Simulation summary

formula, case, functional, remark, result
a-Al2O3/a-InGaZn4O7 interface with a nearby oxygen vacancy, "5.1 Å into the amorphous Al2O3 from interface 2, total charge +2, reaction: H in the O vacancy + H on a nearby anion → the vacancy + H2", r²SCAN, one path at one site in one model; may include a change elsewhere in the stack; not checked against measurements, activation energy of the forward reaction 1.15 eV; energy of the transition state relative to the final state 1.02 eV; energy change of the reaction (products minus reactants) 0.14 eV
a Si dangling bond (backed by three Si) near the interface of SiO2 on Si0.75Ge0.25(001) strained to Si, "0.8 Å into the Si0.75Ge0.25 from interface 2, total charge 0, reaction: Si-H + HF → Si-F + H2", HSE06, one path at one site in one model; not checked against measurements, activation energy of the forward reaction 1.51 eV; energy of the transition state relative to the final state 1.78 eV; energy change of the reaction (products minus reactants) -0.27 eV
regular Si-O bond near the interface of Si4O5N2 on Si(001), "0.7 Å into the Si from interface 1, total charge 0, reaction: Si-O + H2 → Si-H + H-O", r²SCAN+rVV10, one path at one site in one model; not checked against measurements, activation energy of the forward reaction 1.22 eV; energy of the transition state relative to the final state 1.22 eV; energy change of the reaction (products minus reactants) 0.00 eV
dangling bond on a Si atom with two Si-Ge bonds and one Si-Si bond near the interface of a HfO2/SiO2 gate stack on Si0.75Ge0.25(001) pseudomorphically strained to Si, "0.6 Å into the Si0.75Ge0.25 from interface 4, the lower (001) face of Si0.75Ge0.25 against SiO2, total charge 0, reaction: Si• + H2 → Si-H + H", r²SCAN+rVV10, "one path at one site in one model; the released atom ends up bonded, not free; an end point may not be fully relaxed; the same calculation in HSE06 missed its lab check", activation energy of the forward reaction 0.98 eV